uncoated RuAl(110) substrate, ordered monolayer of the phosphonic acid C11H26NO3P (R-PO(OH)2 → RPO3H* + ½ H2, R = 11-aminoundecyl), surface density 3.99 molecules per nm², 1 in each cell by BEEF-vdW on rev-vdW-DF2 geometries (remark: this kind of calculation missed its lab check; r2SCAN+rVV10's magnetism here may be an artefact; such changes were mostly too negative) → work function change upon coating -1.89 eV
uncoated AlN(10$\bar{1}$0) substrate, ordered monolayer of the carboxylic acid C7HF5O2 (R-COOH → RCOO* + H*, R = pentafluorophenyl, H* on a surface anion), surface density 2.59 molecules per nm², 2 in each cell by r2SCAN+rVV10 on rev-vdW-DF2 geometries (remark: this kind of calculation missed its lab check; such changes were mostly too negative) → work function shift ΔΦ on coating (vacuum-level step, excluding band bending) -0.80 eV
bare α-Al$_{2}$O$_{3}$(0001) slab, ordered monolayer of the carboxylic acid C13H26O2 (R-COOH → RCOO* + H*, R = dodecyl, H* on a surface anion), surface density 2.56 molecules per nm², 1 in each cell by r2SCAN+rVV10 on rev-vdW-DF2 geometries (remark: this kind of calculation missed its lab check; such changes were mostly too negative) → work function shift ΔΦ on coating (vacuum-level step, excluding band bending) -0.94 eV
(111) face of bare aluminum, ordered monolayer of the alkyne C6H10 (R-C≡CH → RCC* + ½ H2, R = butyl), surface density 3.63 molecules per nm², 1 in each cell by r2SCAN+rVV10 on rev-vdW-DF2 geometries (remark: this kind of calculation missed its lab check; such changes were mostly too negative; a thicker slab binds a little more weakly) → work function change upon coating -1.22 eV
(111) face of bare iridium, ordered monolayer of the alkyne C8H6 (R-C≡CH → RCC* + ½ H2, R = phenyl), surface density 5.24 molecules per nm², 2 in each cell by optB88-vdW on rev-vdW-DF2 geometries (remark: this kind of calculation missed its lab check; such changes were mostly too negative; noisy by about 0.05 eV) → work function change upon coating -2.51 eV
uncoated MgO(100) substrate, ordered monolayer of the sulfonic acid C10H5F17O3S (R-SO3H → RSO3* + H*, R = 1H,1H,2H,2H-perfluorodecyl, H* on a surface anion), surface density 3.79 molecules per nm², 2 in each cell by BEEF-vdW on rev-vdW-DF2 geometries (remark: this kind of calculation missed its lab check; such changes were mostly too negative) → work function shift ΔΦ on coating (vacuum-level step, excluding band bending) 2.57 eV
(0001) face of bare ruthenium, ordered monolayer of the thiol C6HF5S (R-SH → RS* + ½ H2, R = pentafluorophenyl), surface density 3.17 molecules per nm², 2 in each cell by rev-vdW-DF2 (remark: this kind of calculation missed its lab check; such changes were mostly too negative; a ring has leant over, and binds through its carbons) → work function change upon coating 0.14 eV
(111) face of bare rhodium, ordered monolayer of the amine C18H39N (R-NH2 → RNH2*, R = octadecyl), surface density 4.6 molecules per nm², 2 in each cell by rev-vdW-DF2 (remark: this kind of calculation missed its lab check; such changes were mostly too negative) → work function change upon coating -3.14 eV